When ErZn2 (No. 74) is calculated with r²SCAN, the plasma energy ħω_p along a is 5.0 eV, the plasma frequency along the b axis is 4.2 eV and the Drude plasma energy ħω_p in the c direction is 3.8 eV.
We ran r²SCAN on Sc10Ge3Si3 (No. 189) and found that its plasma energy ħω_p along a is 1.8 eV and its Drude plasma energy ħω_p in the c direction is 1.6 eV.
When Ti5Ru4Rh (No. 123) is calculated with r²SCAN, the Drude plasma energy is 3.9 eV, the rms electron speed at EF is 0.46 ×10⁶ m/s, the total DOS at the Fermi level (both spins) is 0.40 per eV per atom, the λep is 0.33, the transport EPC parameter is 0.35 and the energy below which phonons contribute 50% of the transport coupling constant λtr is 22 meV.
When Y4PdAl (No. 216) is calculated with r²SCAN, the Drude plasma energy is 1.6 eV, the rms electron speed at EF is 0.17 ×10⁶ m/s, the total DOS at the Fermi level (both spins) is 0.87 per eV per atom, the λep is 0.52, the transport EPC parameter is 0.51 and the energy below which phonons contribute 50% of the transport coupling constant λtr is 11 meV.
When ScMn2Si2 (No. 139) is calculated with GGA-PBEsol, the Drude plasma frequency for carriers of each spin separately is 2.1 eV, the density of states at the Fermi level per spin is 0.22 per eV per atom, the electron-phonon coupling strength for carriers of either spin is 0.24 and the transport e-ph coupling strength for each spin direction is 0.25.
We ran PBEsol + SOC on Ba2IrCu (No. 160) and found that its Drude plasma energy is 1.9 eV, its rms electron speed at EF is 0.37 ×10⁶ m/s, its electron–phonon coupling-weighted log-average phonon energy ħω_log is 8.3 meV, its coupling-weighted RMS phonon energy is 12 meV, its EPC constant λ × second moment of the phonon energy ⟨ω²⟩ is 12 meV² and its λ-weighted median phonon energy is 9.1 meV.
When L12 Ni3Cu is calculated with GGA-PBEsol, the majority-spin plasma energy is 4.7 eV, the N(EF) for majority spin is 0.19 per eV per atom, the electron-phonon coupling strength in the majority-spin channel is 0.058, the electron–phonon transport coupling constant λtr for majority-spin carriers is 0.059, the ħω_p (minority spin) is 3.6 eV and the Fermi-level DOS of minority-spin electrons is 0.78 per eV per atom.
When Ba3Ga2Al3 (No. 194) is calculated with r²SCAN, the Drude plasma energy is 2.7 eV, the rms electron speed at EF is 0.40 ×10⁶ m/s, the total DOS at the Fermi level (both spins) is 0.49 per eV per atom, the λep is 0.61, the transport EPC parameter is 0.63 and the energy below which phonons contribute 50% of the transport coupling constant λtr is 12 meV.
We ran PBEsol + SOC on MgPt3 (No. 221) and found that its Drude plasma energy is 5.5 eV, its rms electron speed at EF is 0.40 ×10⁶ m/s, its total DOS at the Fermi level (both spins) is 1.08 per eV per atom, its λep is 0.49, its transport EPC parameter is 0.50 and its energy below which phonons contribute 50% of the transport coupling constant λtr is 13 meV.
We ran PBEsol + SOC on TaB2 (tantalum diboride) (No. 141) and found that its Drude plasma energy is 8.6 eV, its rms electron speed at EF is 0.92 ×10⁶ m/s, its electron–phonon coupling-weighted log-average phonon energy ħω_log is 29 meV, its coupling-weighted RMS phonon energy is 47 meV, its EPC constant λ × second moment of the phonon energy ⟨ω²⟩ is 1500 meV² and its λ-weighted median phonon energy is 19 meV.
We ran r²SCAN on HfTi7N8 (No. 225) and found that its Drude plasma energy is 7.0 eV, its rms electron speed at EF is 0.67 ×10⁶ m/s, its electron–phonon coupling-weighted log-average phonon energy ħω_log is 31 meV, its coupling-weighted RMS phonon energy is 39 meV, its EPC constant λ × second moment of the phonon energy ⟨ω²⟩ is 1200 meV² and its λ-weighted median phonon energy is 28 meV.
When Rh6Sn5B2 (No. 189) is calculated with r²SCAN, the Drude plasma energy is 3.5 eV, the rms electron speed at EF is 0.54 ×10⁶ m/s, the total DOS at the Fermi level (both spins) is 0.25 per eV per atom, the λep is 0.20, the transport EPC parameter is 0.21 and the energy below which phonons contribute 50% of the transport coupling constant λtr is 16 meV.
We ran r²SCAN on CaNiCu (No. 74) and found that its Drude plasma energy is 3.6 eV, its rms electron speed at EF is 0.49 ×10⁶ m/s, its total DOS at the Fermi level (both spins) is 0.33 per eV per atom, its λep is 0.17, its transport EPC parameter is 0.17 and its energy below which phonons contribute 50% of the transport coupling constant λtr is 16 meV.
When Zr4Al3 (No. 191) is calculated with r²SCAN, the Drude plasma energy is 3.9 eV, the rms electron speed at EF is 0.51 ×10⁶ m/s, the electron–phonon coupling-weighted log-average phonon energy ħω_log is 20 meV, the coupling-weighted RMS phonon energy is 22 meV, the EPC constant λ × second moment of the phonon energy ⟨ω²⟩ is 140 meV² and the λ-weighted median phonon energy is 19 meV.
We ran r²SCAN on WSi (No. 129) and found that its plasma energy ħω_p along a is 3.4 eV and its Drude plasma energy ħω_p in the c direction is 3.4 eV.
We ran r²SCAN on YCu4Al (No. 65) and found that its Drude plasma energy is 6.1 eV, its rms electron speed at EF is 0.68 ×10⁶ m/s, its total DOS at the Fermi level (both spins) is 0.46 per eV per atom, its λep is 0.33, its transport EPC parameter is 0.34 and its energy below which phonons contribute 50% of the transport coupling constant λtr is 15 meV.
When Zr6ON (No. 155) is calculated with r²SCAN, the plasma energy ħω_p along a is 2.0 eV and the Drude plasma energy ħω_p in the c direction is 1.9 eV.
We ran PBEsol + SOC on NbW6Mo (No. 123) and found that its Drude plasma energy is 6.2 eV, its rms electron speed at EF is 0.77 ×10⁶ m/s, its total DOS at the Fermi level (both spins) is 0.40 per eV per atom, its λep is 0.23, its transport EPC parameter is 0.24 and its energy below which phonons contribute 50% of the transport coupling constant λtr is 21 meV.
When Mg3Ir (No. 185) is calculated with r²SCAN, the Drude plasma energy is 4.5 eV, the rms electron speed at EF is 0.65 ×10⁶ m/s, the total DOS at the Fermi level (both spins) is 0.33 per eV per atom, the λep is 0.23, the transport EPC parameter is 0.23 and the energy below which phonons contribute 50% of the transport coupling constant λtr is 12 meV.
When Zr3Cu2Zn (No. 227) is calculated with r²SCAN, the Drude plasma energy is 2.4 eV, the rms electron speed at EF is 0.21 ×10⁶ m/s, the electron–phonon coupling-weighted log-average phonon energy ħω_log is 10 meV, the coupling-weighted RMS phonon energy is 13 meV, the EPC constant λ × second moment of the phonon energy ⟨ω²⟩ is 170 meV² and the λ-weighted median phonon energy is 10 meV.
We ran r²SCAN on Sc4AgGa3 (P4/mmm) and found that its plasma energy ħω_p along a is 2.9 eV and its Drude plasma energy ħω_p in the c direction is 3.0 eV.
We ran r²SCAN on Ca2Zn6Ge3 (No. 189) and found that its plasma energy ħω_p along a is 2.1 eV and its Drude plasma energy ħω_p in the c direction is 4.4 eV.
We ran r²SCAN on La4Pd12Cu (No. 229) and found that its Drude plasma energy is 3.7 eV, its rms electron speed at EF is 0.71 ×10⁶ m/s, its electron–phonon coupling-weighted log-average phonon energy ħω_log is 8.9 meV, its coupling-weighted RMS phonon energy is 12 meV, its EPC constant λ × second moment of the phonon energy ⟨ω²⟩ is 17 meV² and its λ-weighted median phonon energy is 10 meV.
We ran r²SCAN on Er2Rh3Si (R-3m) and found that its Drude plasma energy is 4.5 eV, its rms electron speed at EF is 0.52 ×10⁶ m/s, its electron–phonon coupling-weighted log-average phonon energy ħω_log is 14 meV, its coupling-weighted RMS phonon energy is 18 meV, its EPC constant λ × second moment of the phonon energy ⟨ω²⟩ is 150 meV² and its λ-weighted median phonon energy is 14 meV.
When Mg2IrAg2 (No. 139) is calculated with r²SCAN, the Drude plasma energy is 6.2 eV, the rms electron speed at EF is 0.93 ×10⁶ m/s, the electron–phonon coupling-weighted log-average phonon energy ħω_log is 11 meV, the coupling-weighted RMS phonon energy is 18 meV, the EPC constant λ × second moment of the phonon energy ⟨ω²⟩ is 64 meV² and the λ-weighted median phonon energy is 11 meV.
When MgAgZn4 (No. 216) is calculated with r²SCAN, the Drude plasma energy is 6.3 eV, the rms electron speed at EF is 0.97 ×10⁶ m/s, the total DOS at the Fermi level (both spins) is 0.25 per eV per atom, the λep is 0.37, the transport EPC parameter is 0.37 and the energy below which phonons contribute 50% of the transport coupling constant λtr is 12 meV.
When InNbS2 (No. 187) is calculated with r²SCAN, the Drude plasma energy is 3.1 eV, the rms electron speed at EF is 0.43 ×10⁶ m/s, the total DOS at the Fermi level (both spins) is 0.43 per eV per atom, the λep is 0.70, the transport EPC parameter is 0.83 and the energy below which phonons contribute 50% of the transport coupling constant λtr is 7.7 meV.
We ran PBEsol + SOC on TaGe (P213) and found that its Drude plasma energy is 4.0 eV, its rms electron speed at EF is 0.55 ×10⁶ m/s, its electron–phonon coupling-weighted log-average phonon energy ħω_log is 15 meV, its coupling-weighted RMS phonon energy is 18 meV, its EPC constant λ × second moment of the phonon energy ⟨ω²⟩ is 100 meV² and its λ-weighted median phonon energy is 15 meV.
We ran r²SCAN on W7Mo (No. 229) and found that its Drude plasma energy is 7.4 eV, its rms electron speed at EF is 0.93 ×10⁶ m/s, its total DOS at the Fermi level (both spins) is 0.39 per eV per atom, its λep is 0.28, its transport EPC parameter is 0.27 and its energy below which phonons contribute 50% of the transport coupling constant λtr is 20 meV.
We ran r²SCAN on Ta3Ga2 (No. 127) and found that its Drude plasma energy is 3.9 eV, its rms electron speed at EF is 0.57 ×10⁶ m/s, its total DOS at the Fermi level (both spins) is 0.29 per eV per atom, its λep is 0.22, its transport EPC parameter is 0.23 and its energy below which phonons contribute 50% of the transport coupling constant λtr is 14 meV.
When HfMoP (No. 189) is calculated with r²SCAN, the Drude plasma energy is 2.6 eV, the rms electron speed at EF is 0.35 ×10⁶ m/s, the total DOS at the Fermi level (both spins) is 0.33 per eV per atom, the λep is 0.27, the transport EPC parameter is 0.28 and the energy below which phonons contribute 50% of the transport coupling constant λtr is 22 meV.
We ran r²SCAN on NdNiGa (No. 62) and found that its Drude plasma energy is 2.7 eV, its rms electron speed at EF is 0.31 ×10⁶ m/s, its total DOS at the Fermi level (both spins) is 0.58 per eV per atom, its λep is 0.52, its transport EPC parameter is 0.53 and its energy below which phonons contribute 50% of the transport coupling constant λtr is 12 meV.